First-principles data

formula; symmetry; system; functional; result
Ba4MgAg3; Pmm2; -; DFT-r2SCAN; "real part of the dielectric function at 633 nm -6.4; ε″(633 nm) 7.5"
Al₃Ga₃Zr₂; Pmmm, No. 47; -; DFT-r2SCAN; "absorption cross section per unit volume of a small sphere in water from 400 to 700 nm 14 μm²/μm³; absorption cross section per unit volume of a small sphere in water from 700 to 1350 nm 5.1 μm²/μm³"
Mn₃Hf₂Ge; R-3m, No. 166; -; DFT-r2SCAN; "interband ε_2 at 3 eV 14; interband ε_2 at 5 eV 10"
Zn₅Pd₂Sr; Immm, No. 71; -; DFT-r2SCAN; "Sr-4d N(E_F) per eV per Sr atom 0.79; Pd-4d N(E_F) per eV per Pd atom 0.15; Zn-3d N(E_F) per eV per Zn atom 0.007"
Rb3TlV2Cl9; C2/m; -; r2SCAN+U+rVV10; formation energy -1.77 eV/atom
NbPd4Pt; Cmmm; -; DFT-r2SCAN; "minimum Nb–Pd interatomic distance 2.73 Å; minimum Pd–Pt interatomic distance 2.74 Å"
SnRh₅; Cmmm, No. 65; 119Sn Mössbauer parameters; DFT-r2SCAN; "isomer shift at Sn nuclei (CaSnO₃ or SnO₂ standard) 1.26 mm/s; tin quadrupole splitting Δ -0.14 mm/s; Sn-site V_zz 1.58 ×10²¹ V/m²; quadrupole asymmetry parameter for tin 0.63"
ScYSr₂Se₄; P2/m, No. 10; -; r2SCAN+rVV10; "interband ε_2 at 0.5 eV 2.7; interband ε_2 at 0.75 eV 1.9; interband ε_2 at 1 eV 7.4; interband ε_2 at 1.25 eV 4.7; interband ε_2 at 1.5 eV 3.0; interband ε_2 at 2 eV 1.6"